Relaxed structures from a DFT study of AlCl3 adsorbed on Al-terminated Al3Ta(110) precovered with 8.6 CH3 per nm²

They can include metastable forms and reference structures, such as a clean host or a free molecule. Learned potentials proposed many of the starting structures, and made any amorphous part.

A slab (Al67C12Cl3H36Ta18), relaxed in rev-vdW-DF2 with the first 48 atoms held:
136
Lattice="10.8783 0 0 -2.7196 12.8247 0 0 0 27.5" pbc="T T F"
Al 1.36 2.138 6
Al 4.079 2.138 6
Al 6.799 2.138 6
Al 9.518 2.138 6
Al -1.36 6.412 6
Al 1.36 6.412 6
Al 4.079 6.412 6
Al 6.799 6.412 6
Al -1.36 10.687 6
Al 1.36 10.687 6
Al 4.079 10.687 6
Al 6.799 10.687 6
Al 0 0 7.36
Ta 2.72 0 7.36
Al 5.439 0 7.36
Ta 8.159 0 7.36
Ta 0 4.275 7.36
Al 2.72 4.275 7.36
Ta 5.439 4.275 7.36
Al 8.159 4.275 7.36
Al 0 8.55 7.36
Ta 2.72 8.55 7.36
Al 5.439 8.55 7.36
Ta 8.159 8.55 7.36
Al 1.36 2.138 8.72
Al 4.079 2.138 8.72
Al 6.799 2.138 8.72
Al 9.518 2.138 8.72
Al -1.36 6.412 8.72
Al 1.36 6.412 8.72
Al 4.079 6.412 8.72
Al 6.799 6.412 8.72
Al -1.36 10.687 8.72
Al 1.36 10.687 8.72
Al 4.079 10.687 8.72
Al 6.799 10.687 8.72
Ta 0 0 10.079
Al 2.72 0 10.079
Ta 5.439 0 10.079
Al 8.159 0 10.079
Al 0 4.275 10.079
Ta 2.72 4.275 10.079
Al 5.439 4.275 10.079
Ta 8.159 4.275 10.079
Ta 0 8.55 10.079
Al 2.72 8.55 10.079
Ta 5.439 8.55 10.079
Al 8.159 8.55 10.079
Al 1.368 2.151 11.403
Al 1.346 6.416 11.441
Al 4.093 6.433 11.443
Al 6.804 6.429 11.394
Al 1.343 10.713 11.393
Al 4.051 10.698 11.444
Al 6.786 10.674 11.428
Al 4.068 2.146 11.453
Al 6.818 2.143 11.451
Al 9.545 2.106 11.474
Al 9.504 6.369 11.461
Al -1.365 10.652 11.459
Ta 5.466 4.295 12.694
Ta 2.686 8.566 12.689
Ta 5.417 12.793 12.685
Ta 0.055 4.247 12.808
Ta 8.097 8.504 12.819
Al 5.465 0.104 12.947
Al 2.777 4.38 12.889
Al -0.056 8.482 12.93
Al 5.362 8.642 12.907
Ta 0 12.803 12.852
Al 8.151 12.761 12.947
Al 8.206 4.15 12.98
Al 1.379 2.085 14.005
Al 6.778 6.269 14.001
Al 1.36 10.58 13.993
Al 4.102 2.291 14.248
Al -1.315 6.249 14.242
Al 1.4 6.583 14.213
Al -1.437 10.511 14.228
Al 6.718 10.885 14.213
Al 9.438 1.863 14.265
Al 6.78 2.165 14.264
Al 4.093 6.372 14.264
Al 4.039 10.667 14.252
H 0.283 4.403 15.033
H 7.73 8.643 15.017
H 3.028 0.075 15.11
C 1.033 3.595 15.285
C 7.005 7.811 15.276
C 1.064 12.083 15.308
H 6.054 8.292 15.533
H 1.955 4.112 15.572
H 1.998 12.586 15.589
C -1.033 10.011 16.14
C 9.836 1.546 16.204
C 3.744 2.293 16.24
C 6.906 2.622 16.224
H 0.585 3.129 16.17
C 9.139 5.798 16.166
C 1.198 6.944 16.186
H 7.447 7.381 16.184
H -0.038 9.551 16.24
C 3.744 10.423 16.233
H 0.642 11.592 16.195
H 8.16 5.308 16.292
C 4.34 6.267 16.26
C 6.9 11.055 16.284
H -0.085 1.037 16.401
H 0.266 7.474 16.416
H 2.76 9.971 16.435
H 7.793 11.678 16.392
H 2.762 1.884 16.526
H 7.853 3.12 16.461
H 6.096 3.323 16.463
H -0.981 5.077 16.506
H 5.303 5.798 16.519
H 2.032 7.609 16.452
H -1.755 9.241 16.457
H 5.949 11.555 16.491
H 9.027 0.886 16.551
H 3.805 3.326 16.617
H 6.985 10.016 16.621
H 3.547 5.643 16.7
H 4.49 9.725 16.65
H 4.504 1.706 16.772
H 9.798 2.439 16.843
H 1.246 6.053 16.828
H 4.294 7.251 16.751
H 3.804 11.358 16.812
H 6.819 1.74 16.878
H 9.18 6.655 16.855
H -1.088 10.831 16.87
Al 6.992 11.238 18.55
Cl -2.054 12.263 18.92
Cl 6.952 9.189 19.128
Cl 5.274 12.382 19.058

A slab (Al67C12Cl3H36Ta18), relaxed in rev-vdW-DF2 with the first 48 atoms held:
136
Lattice="10.8783 0 0 -2.7196 12.8247 0 0 0 27.5" pbc="T T F"
Al 1.36 2.138 6
Al 4.079 2.138 6
Al 6.799 2.138 6
Al 9.518 2.138 6
Al -1.36 6.412 6
Al 1.36 6.412 6
Al 4.079 6.412 6
Al 6.799 6.412 6
Al -1.36 10.687 6
Al 1.36 10.687 6
Al 4.079 10.687 6
Al 6.799 10.687 6
Al 0 0 7.36
Ta 2.72 0 7.36
Al 5.439 0 7.36
Ta 8.159 0 7.36
Ta 0 4.275 7.36
Al 2.72 4.275 7.36
Ta 5.439 4.275 7.36
Al 8.159 4.275 7.36
Al 0 8.55 7.36
Ta 2.72 8.55 7.36
Al 5.439 8.55 7.36
Ta 8.159 8.55 7.36
Al 1.36 2.138 8.72
Al 4.079 2.138 8.72
Al 6.799 2.138 8.72
Al 9.518 2.138 8.72
Al -1.36 6.412 8.72
Al 1.36 6.412 8.72
Al 4.079 6.412 8.72
Al 6.799 6.412 8.72
Al -1.36 10.687 8.72
Al 1.36 10.687 8.72
Al 4.079 10.687 8.72
Al 6.799 10.687 8.72
Ta 0 0 10.079
Al 2.72 0 10.079
Ta 5.439 0 10.079
Al 8.159 0 10.079
Al 0 4.275 10.079
Ta 2.72 4.275 10.079
Al 5.439 4.275 10.079
Ta 8.159 4.275 10.079
Ta 0 8.55 10.079
Al 2.72 8.55 10.079
Ta 5.439 8.55 10.079
Al 8.159 8.55 10.079
Al 4.072 2.148 11.426
Al 1.367 2.152 11.394
Al 1.345 6.421 11.441
Al 4.094 6.438 11.446
Al 6.806 6.428 11.39
Al 1.343 10.715 11.396
Al 4.05 10.698 11.444
Al 6.816 2.143 11.451
Al 9.544 2.104 11.48
Al 9.504 6.369 11.461
Al -1.364 10.65 11.467
Al 6.79 10.668 11.459
Ta 5.46 4.291 12.691
Ta 2.686 8.572 12.692
Ta 5.411 12.795 12.684
Ta 0.052 4.249 12.804
Ta 8.104 8.489 12.815
Al 5.464 0.098 12.948
Al 2.772 4.384 12.888
Al -0.056 8.485 12.932
Al 5.364 8.659 12.91
Ta 0.002 12.819 12.857
Al 8.148 12.751 12.942
Al 8.205 4.144 12.979
Al 1.356 2.086 13.981
Al 6.777 6.263 13.991
Al 1.352 10.582 13.998
Al 4.101 2.29 14.191
Al -1.316 6.247 14.242
Al 1.401 6.581 14.209
Al 9.429 1.837 14.286
Al 6.773 2.163 14.256
Al 4.093 6.37 14.264
Al -1.453 10.508 14.252
Al 4.032 10.684 14.265
Al 6.708 10.926 14.287
H 0.282 4.405 14.99
H 7.722 8.665 14.986
H 3.021 0.075 15.121
C 7.01 7.818 15.245
C 1.029 3.595 15.265
C 1.066 12.091 15.31
H 6.065 8.301 15.522
H 1.936 4.133 15.562
H 2.008 12.587 15.574
H 7.473 7.391 16.144
C 9.851 1.535 16.222
C 6.906 2.61 16.219
H 0.559 3.167 16.159
C 9.134 5.781 16.161
C 1.185 6.946 16.178
C -1.005 10.007 16.152
H 0.656 11.602 16.204
H 2.738 2.002 16.326
C 3.78 2.34 16.27
H 8.154 5.292 16.284
C 4.329 6.263 16.262
H -0.005 9.559 16.259
C 3.724 10.48 16.25
C 6.915 11.017 16.285
H -0.067 1.028 16.407
H 0.249 7.47 16.403
H 2.013 7.623 16.439
H 7.874 3.06 16.469
H 3.953 3.394 16.524
H 6.138 3.358 16.461
H -0.986 5.058 16.501
H 5.291 5.793 16.524
H -1.729 9.236 16.458
H 2.739 10.04 16.473
H 9.056 0.86 16.569
H 7.795 11.606 16.571
H 4.532 1.64 16.653
H 3.53 5.659 16.72
H 4.29 7.254 16.741
H 4.48 9.799 16.671
H 6.033 11.552 16.659
H 1.243 6.059 16.823
H 6.969 10.047 16.798
H 3.799 11.437 16.793
H 6.772 1.74 16.882
H 9.816 2.431 16.859
H 9.175 6.634 16.855
H -1.083 10.836 16.869
Cl 2.103 0.347 18.464
Al 3.189 2.186 18.456
Cl 1.962 3.902 18.728
Cl 5.029 2.17 19.491

A slab (Al67C12Cl3H36Ta18), relaxed in rev-vdW-DF2 with the first 48 atoms held:
136
Lattice="10.8783 0 0 -2.7196 12.8247 0 0 0 27.5" pbc="T T F"
Al 1.36 2.138 6
Al 4.079 2.138 6
Al 6.799 2.138 6
Al 9.518 2.138 6
Al -1.36 6.412 6
Al 1.36 6.412 6
Al 4.079 6.412 6
Al 6.799 6.412 6
Al -1.36 10.687 6
Al 1.36 10.687 6
Al 4.079 10.687 6
Al 6.799 10.687 6
Al 0 0 7.36
Ta 2.72 0 7.36
Al 5.439 0 7.36
Ta 8.159 0 7.36
Ta 0 4.275 7.36
Al 2.72 4.275 7.36
Ta 5.439 4.275 7.36
Al 8.159 4.275 7.36
Al 0 8.55 7.36
Ta 2.72 8.55 7.36
Al 5.439 8.55 7.36
Ta 8.159 8.55 7.36
Al 1.36 2.138 8.72
Al 4.079 2.138 8.72
Al 6.799 2.138 8.72
Al 9.518 2.138 8.72
Al -1.36 6.412 8.72
Al 1.36 6.412 8.72
Al 4.079 6.412 8.72
Al 6.799 6.412 8.72
Al -1.36 10.687 8.72
Al 1.36 10.687 8.72
Al 4.079 10.687 8.72
Al 6.799 10.687 8.72
Ta 0 0 10.079
Al 2.72 0 10.079
Ta 5.439 0 10.079
Al 8.159 0 10.079
Al 0 4.275 10.079
Ta 2.72 4.275 10.079
Al 5.439 4.275 10.079
Ta 8.159 4.275 10.079
Ta 0 8.55 10.079
Al 2.72 8.55 10.079
Ta 5.439 8.55 10.079
Al 8.159 8.55 10.079
Al 4.084 2.126 11.346
Al 6.813 2.127 11.39
Al 1.349 2.156 11.42
Al 1.343 6.386 11.372
Al 4.054 6.385 11.446
Al 6.794 6.417 11.388
Al 9.508 2.142 11.472
Al 9.499 6.432 11.47
Al -1.37 10.723 11.46
Al 4.079 10.656 11.526
Al 6.792 10.707 11.504
Al 1.347 10.713 11.611
Ta 2.713 0.111 12.673
Ta 2.66 8.475 12.713
Ta -0.001 4.284 12.788
Al 2.698 4.283 12.849
Ta 5.434 4.253 12.842
Al 2.777 12.818 12.803
Ta 8.178 0.009 12.879
Al 0.032 0.058 12.876
Al 5.359 8.379 12.885
Al -0.087 8.582 12.895
Ta 8.084 8.589 12.894
Al 8.172 4.328 12.954
Al 3.986 2.235 13.895
Al 1.319 6.449 13.935
Al 6.825 2.096 14.067
Al 6.754 6.315 14.085
Al -1.063 10.861 14.142
Al 1.308 2.082 14.196
Al 6.487 10.522 14.159
Al 9.486 2.367 14.268
Al 4.009 6.512 14.31
Al 9.427 6.486 14.257
Al 3.743 10.553 14.334
H 0.652 12.46 14.627
C 4.005 0.545 14.922
H 0.343 4.184 15.045
Al 1.577 9.1 15.036
H 4.999 0.152 15.117
C 1.119 4.973 15.264
C 8.024 9.063 15.294
C 6.285 12.372 15.284
H 9.69 0.373 15.485
H 2.054 4.448 15.483
H -1.804 8.913 15.546
Al 5.384 4.069 15.59
H 5.817 8.649 15.596
C 5.264 9.588 15.664
H 7.485 8.256 15.797
H 4.258 9.188 15.802
H 3.58 0.844 15.89
H 7.768 9.956 15.895
H 6.813 11.578 15.866
H 5.371 12.528 15.872
C -1.092 11.282 16.119
C 1.261 1.806 16.204
C 9.32 2.851 16.22
H 0.737 5.418 16.189
C 2.97 11.183 16.164
H 8.512 3.583 16.323
C -1.251 6.479 16.263
C 3.699 6.78 16.298
H 1.913 11.438 16.298
H -1.908 12.005 16.268
Cl 6.434 2.04 16.352
H 3.323 7.806 16.407
H -0.178 11.801 16.438
H 3.527 12.11 16.387
H 0.363 1.246 16.494
Cl 6.76 5.629 16.487
H 2.113 1.236 16.589
H -0.638 3.333 16.563
H 9.522 5.453 16.637
H -0.29 6.867 16.602
H 5.51 10.092 16.612
H 1.25 2.756 16.748
H 2.921 6.117 16.692
H 8.86 7.087 16.754
H -1.249 10.454 16.815
H 9.104 2.018 16.903
C 0.94 8.892 16.905
H 4.567 6.694 16.962
H -0.147 8.8 16.983
H 3.236 10.474 16.96
Cl 3.859 3.701 17.088
H 1.382 7.989 17.351
H 1.242 9.751 17.517

A slab (Al67C12Cl3H36Ta18), relaxed in rev-vdW-DF2 with the first 48 atoms held:
136
Lattice="10.8783 0 0 -2.7196 12.8247 0 0 0 27.5" pbc="T T F"
Al 1.36 2.138 6
Al 4.079 2.138 6
Al 6.799 2.138 6
Al 9.518 2.138 6
Al -1.36 6.412 6
Al 1.36 6.412 6
Al 4.079 6.412 6
Al 6.799 6.412 6
Al -1.36 10.687 6
Al 1.36 10.687 6
Al 4.079 10.687 6
Al 6.799 10.687 6
Al 0 0 7.36
Ta 2.72 0 7.36
Al 5.439 0 7.36
Ta 8.159 0 7.36
Ta 0 4.275 7.36
Al 2.72 4.275 7.36
Ta 5.439 4.275 7.36
Al 8.159 4.275 7.36
Al 0 8.55 7.36
Ta 2.72 8.55 7.36
Al 5.439 8.55 7.36
Ta 8.159 8.55 7.36
Al 1.36 2.138 8.72
Al 4.079 2.138 8.72
Al 6.799 2.138 8.72
Al 9.518 2.138 8.72
Al -1.36 6.412 8.72
Al 1.36 6.412 8.72
Al 4.079 6.412 8.72
Al 6.799 6.412 8.72
Al -1.36 10.687 8.72
Al 1.36 10.687 8.72
Al 4.079 10.687 8.72
Al 6.799 10.687 8.72
Ta 0 0 10.079
Al 2.72 0 10.079
Ta 5.439 0 10.079
Al 8.159 0 10.079
Al 0 4.275 10.079
Ta 2.72 4.275 10.079
Al 5.439 4.275 10.079
Ta 8.159 4.275 10.079
Ta 0 8.55 10.079
Al 2.72 8.55 10.079
Ta 5.439 8.55 10.079
Al 8.159 8.55 10.079
Al 1.365 2.152 11.401
Al 1.348 6.417 11.445
Al 4.093 6.435 11.444
Al 6.807 6.428 11.389
Al 1.344 10.713 11.391
Al 4.053 10.697 11.418
Al 4.066 2.148 11.45
Al 6.816 2.145 11.45
Al 9.543 2.106 11.484
Al 9.507 6.368 11.46
Al -1.365 10.651 11.463
Al 6.79 10.67 11.456
Ta 5.465 4.297 12.693
Ta 2.692 8.576 12.693
Ta 5.404 12.792 12.685
Ta 0.057 4.249 12.807
Ta 8.104 8.49 12.814
Al 5.454 0.108 12.949
Al 2.778 4.378 12.889
Al -0.055 8.483 12.93
Al 5.369 8.646 12.903
Ta -0.007 12.804 12.852
Al 8.144 12.758 12.939
Al 8.209 4.145 12.98
Al 1.37 2.085 14.001
Al 6.785 6.264 13.993
Al 1.347 10.59 13.982
Al 4.096 2.282 14.244
Al -1.314 6.255 14.237
Al 1.405 6.593 14.223
Al -1.454 10.508 14.244
Al 4.03 10.674 14.192
Al 9.425 1.825 14.3
Al 6.773 2.165 14.253
Al 4.097 6.369 14.26
Al 6.707 10.916 14.268
H 0.285 4.409 15.026
H 7.715 8.672 14.99
H 2.984 0.046 15.14
C 7 7.827 15.243
C 1.032 3.598 15.279
C 1.058 12.086 15.313
H 6.052 8.305 15.514
H 1.955 4.111 15.567
H 1.972 12.633 15.575
H 7.453 7.399 16.147
C -1.015 10.005 16.144
C 9.84 1.55 16.243
C 3.756 2.3 16.24
C 6.915 2.66 16.203
H 0.58 3.136 16.164
C 9.138 5.815 16.164
C 1.209 6.937 16.199
H 0.684 11.572 16.21
H 8.155 5.338 16.299
C 4.35 6.246 16.252
H -0.024 9.541 16.254
C 3.777 10.498 16.261
C 6.935 11.045 16.262
H -0.08 1.04 16.429
H 7.866 3.157 16.427
H 6.109 3.373 16.424
H 0.289 7.487 16.432
H 2.887 9.869 16.373
H 2.776 1.889 16.528
H -0.988 5.088 16.507
H 5.307 5.759 16.499
H 2.057 7.579 16.48
H -1.753 9.25 16.456
H 3.662 11.564 16.507
H 7.85 11.591 16.524
H 9.042 0.89 16.614
H 3.813 3.335 16.609
H 4.721 10.031 16.564
H 6.103 11.657 16.636
H 3.551 5.629 16.692
H 4.519 1.72 16.777
H 1.236 6.04 16.834
H 9.193 6.678 16.844
H 4.324 7.22 16.764
H 6.945 10.095 16.815
H 6.82 1.796 16.878
H 9.809 2.461 16.857
H -1.071 10.83 16.868
Al 3.623 10.605 18.511
Cl 1.523 10.467 18.821
Cl 4.45 12.519 18.947
Cl 4.764 8.929 19.138

A slab (Al67C12Cl3H36Ta18), relaxed in rev-vdW-DF2 with the first 48 atoms held:
136
Lattice="10.8783 0 0 -2.7196 12.8247 0 0 0 27.5" pbc="T T F"
Al 1.36 2.138 6
Al 4.079 2.138 6
Al 6.799 2.138 6
Al 9.518 2.138 6
Al -1.36 6.412 6
Al 1.36 6.412 6
Al 4.079 6.412 6
Al 6.799 6.412 6
Al -1.36 10.687 6
Al 1.36 10.687 6
Al 4.079 10.687 6
Al 6.799 10.687 6
Al 0 0 7.36
Ta 2.72 0 7.36
Al 5.439 0 7.36
Ta 8.159 0 7.36
Ta 0 4.275 7.36
Al 2.72 4.275 7.36
Ta 5.439 4.275 7.36
Al 8.159 4.275 7.36
Al 0 8.55 7.36
Ta 2.72 8.55 7.36
Al 5.439 8.55 7.36
Ta 8.159 8.55 7.36
Al 1.36 2.138 8.72
Al 4.079 2.138 8.72
Al 6.799 2.138 8.72
Al 9.518 2.138 8.72
Al -1.36 6.412 8.72
Al 1.36 6.412 8.72
Al 4.079 6.412 8.72
Al 6.799 6.412 8.72
Al -1.36 10.687 8.72
Al 1.36 10.687 8.72
Al 4.079 10.687 8.72
Al 6.799 10.687 8.72
Ta 0 0 10.079
Al 2.72 0 10.079
Ta 5.439 0 10.079
Al 8.159 0 10.079
Al 0 4.275 10.079
Ta 2.72 4.275 10.079
Al 5.439 4.275 10.079
Ta 8.159 4.275 10.079
Ta 0 8.55 10.079
Al 2.72 8.55 10.079
Ta 5.439 8.55 10.079
Al 8.159 8.55 10.079
Al 6.817 2.144 11.449
Al 1.367 2.152 11.4
Al 1.35 6.418 11.426
Al 4.092 6.437 11.446
Al 6.804 6.428 11.39
Al 1.341 10.715 11.396
Al 4.047 10.701 11.445
Al 4.067 2.146 11.453
Al 9.546 2.105 11.483
Al 9.506 6.369 11.452
Al -1.366 10.652 11.465
Al 6.789 10.671 11.457
Ta 5.465 4.297 12.692
Ta 2.68 8.564 12.695
Ta 5.411 12.798 12.683
Ta 0.062 4.259 12.808
Ta 8.1 8.489 12.813
Ta -0.005 12.806 12.848
Al 5.46 0.106 12.944
Al 2.779 4.379 12.889
Al -0.062 8.489 12.931
Al 5.36 8.662 12.91
Al 8.147 12.755 12.945
Al 8.209 4.141 12.975
Al 1.374 2.088 13.999
Al 6.775 6.263 13.995
Al 1.355 10.588 13.994
Al 4.1 2.3 14.245
Al 9.549 6.254 14.209
Al 1.393 6.603 14.197
Al -1.456 10.509 14.245
Al 9.431 1.831 14.292
Al 6.777 2.164 14.257
Al 4.084 6.376 14.254
Al 4.031 10.691 14.264
Al 6.708 10.918 14.28
H 0.282 4.402 15.029
H 7.713 8.666 14.985
H 3.003 0.095 15.09
C 7.003 7.819 15.248
C 1.025 3.592 15.288
C 1.038 12.103 15.292
H 6.058 8.302 15.524
H 1.958 4.092 15.57
H 1.97 12.606 15.576
C 9.12 5.767 16.123
C -0.993 9.983 16.137
C 9.85 1.528 16.231
C 3.738 2.298 16.238
C 6.903 2.602 16.223
H 0.578 3.135 16.178
H 8.137 5.278 16.221
C 4.335 6.24 16.247
H 7.467 7.397 16.15
H 0.022 9.565 16.235
C 3.722 10.528 16.248
H 0.612 11.615 16.178
C 1.187 6.917 16.256
C 6.931 11.006 16.279
H -0.063 1.026 16.403
H 0.237 7.445 16.385
H 2.083 7.521 16.442
H -1.691 9.188 16.439
H 2.752 1.895 16.517
H 7.855 3.08 16.479
H 6.101 3.309 16.47
H -1.019 5.025 16.463
H 5.309 5.788 16.491
H 2.727 10.124 16.492
H 9.06 0.845 16.575
H 3.801 3.325 16.627
H 1.214 5.879 16.618
H 7.809 11.602 16.555
H 3.571 5.582 16.693
H 4.456 9.834 16.687
H 6.048 11.532 16.663
H 4.492 1.701 16.768
H 9.143 6.596 16.845
H 4.275 7.21 16.765
H 6.999 10.037 16.79
H 3.827 11.495 16.768
H 6.794 1.709 16.858
H 9.809 2.423 16.869
H -1.086 10.787 16.882
Al 1.18 6.912 18.568
Cl 1.472 4.836 18.964
Cl -0.725 7.681 19.102
Cl 2.785 8.197 19.081
